Simulation summary

Within r²SCAN+rVV10, a bismuth atom occupying a lead lattice site in PbRa2TeO6 (Fm-3m) (1 in 4) (remark: doubtful) is found to have a substitution energy E_sub of 1.2 eV.
Within r2SCAN meta-GGA, WMoCu2O7 (P-1) is found to have a crystallographic density Dx of 6.443 g/cm^3, an avg. NN distance rNN of 1.821 Å, an a-axis length of 6.055 Å, a b lattice parameter of 7.090 Å, a c-axis lattice parameter of 7.210 Å and an average bond length from Mo to its 4 closest atoms of 1.866 Å.
Within WC, a zinc atom occupying an aluminum lattice site in AlCuSSe (I212121) (25% Zn) is found to have a calculated maximum bandgap in the neighbourhood of the Fermi energy of 1.304 eV and a calculated ε(lowest unoccupied) − ε(highest occupied) of 0.000 eV.
Within HISS, a germanium atom occupying a palladium lattice site in delta-Al3Pd2 (P-3m1) (8.33% Ge) is found to have an electronic density of states near the Fermi level (within about 0.4 eV) of 0.153 states/eV per atom.
A zinc atom occupying a niobium lattice site in NbS (P3m1) (1 in 18) was studied in HSE06 hybrid DFT, where its electronic density of states near the Fermi level (within about 0.4 eV) equals 0.507 states/eV per atom.
Within GGA-PBEsol, a neutral vacancy on the oxygen sublattice (site 3 of 3) in MgSO4 (Pmn21) (24-atom cell, from the pure elements) is found to have a formation energy of 3.4 eV.
An atomically thin sheet of RhTeBr (C2/m) (3 layers) was studied in r²SCAN+D3(BJ)-ATM, where its electron affinity (EA) equals 4.5 eV.
Within r²SCAN+D3(BJ)-ATM, a neutral vacancy on the silver sublattice (4-fold site) in InAg5F8 (I-4) (28-atom cell) is found to have a total spin magnetic moment of the cell of 1 Bohr magnetons and a highest spin magnetic moment among all atomic sites of 0.515 Bohr magnetons.
AlRu4Nb2Ti (R-3m) was studied in N12, where its electronic density of states near the Fermi level (within about 0.4 eV) equals 0.667 states/eV per atom.
A neutral vacancy on the oxygen sublattice in PtRbO6I (P312) (27-atom cell) was studied in r2SCAN meta-GGA (remark: doubtful), where its calculated maximum bandgap in the neighbourhood of the Fermi energy equals 1.088 eV.
Au substituting for Zn (site 4 of 4) in Cd4Zn4Se7Te (Pm) (1 in 8) was studied in GGA-PBEsol (remark: doubtful), where its total spin magnetic moment of the cell equals 0.189 Bohr magnetons and its highest spin magnetic moment among all atomic sites equals 0.038 Bohr magnetons.
A neutral Sb vacancy (site 4 of 6) in In7AsSb6 (R3m) (42-atom cell, from the pure elements) was studied in GGA-PBEsol, where its formation energy equals 2.1 eV.
Within PET-MAD-S 1.6 (machine-learned potential), SnAgSc (P63mc) is found to have a ΔHf of -0.5 eV atom⁻¹.
Within r2SCAN meta-GGA, a neutral calcium-on-cobalt antisite in RhCoCa3O6 (R-3c) (44-atom cell, from the pure elements) (remark: doubtful: the run may have ended in a false, metastable or unconverged electronic or spin state) is found to have a formation energy of -4.0 eV.
Within SOGGA, the CuAu5(0 1 0) surface (Cmmm) (12.2 Å film) (remark: doubtful: it includes the strain energy of another functional's geometry) is found to have a surface energy per unit area of 1.2 J/m^2.
Pt3NiSc4Se14 (R-3m) was studied in GGA-PBEsol, where its average volume per atom equals 21 Å³/atom.
Ni substituting for Rh (next to 6 Al and 3 U) in URhAl (P-62m) (1 in 9) was studied in r2SCAN meta-GGA, where its electronic density of states near the Fermi level (within about 0.4 eV) equals 1.103 states/eV per atom, its spin polarization near EF equals 44.65 %, its total spin magnetic moment of the cell equals 20.77 Bohr magnetons and its highest spin magnetic moment among all atomic sites equals 2.102 Bohr magnetons.
The (11-20) surface of BaAgZn2 (R3m) (4.5 Å film) was studied in r2SCAN meta-GGA, where its avg. NN distance rNN equals 2.764 Å, its film thickness (nucleus to nucleus) equals 2.397 Å and its shortest interatomic contact equals 2.518 Å.
Within vdW-DF2, AlLa4SbSeS (P-1) (remark: doubtful: it includes the strain energy of another functional's geometry) is found to have a La4AlSbSe2–La4AlSbS2 mixing energy (P2/m endmembers as reference) of 4.522 meV/atom.
Within GGA-PBEsol, In2AgNi2 (P3m1) is found to have an elastic stiffness c33 of 214.4 GPa, an elastic stiffness c44 of 32.19 GPa, a Poisson's ratio νH in the Hill approximation of 0.354, a speed of sound (longitudinal, polycrystalline) of 4.284 km/s, a transverse sound velocity vt of the polycrystalline aggregate of 2.035 km/s and a Debye temperature ΘD from the average sound velocity of 267.0 K.
A neutral vacancy on the aluminum sublattice (site 2 of 3) in Al8NiY2 (P4/mmm) (33-atom cell, from the pure elements) was studied in r²SCAN+SOC, where its formation energy equals 1.6 eV.
Within DFT-LDA, Zr5Sb3P (P63/mcm) is found to have an electronic density of states near the Fermi level (within about 0.4 eV) of 0.577 states/eV per atom.
A neutral vacancy on the strontium sublattice (23-fold site) in VSr3Si2O8 (P-3m1) (42-atom cell) was studied in r2SCAN meta-GGA, where its total spin magnetic moment of the cell equals 7 Bohr magnetons.
The (110) surface of CoNiAs (F-43m) (7.6 Å film) was studied in vdW-DF3-opt1 (remark: doubtful: it includes the strain energy of another functional's geometry), where its surface energy per unit area equals 1.6 J/m^2.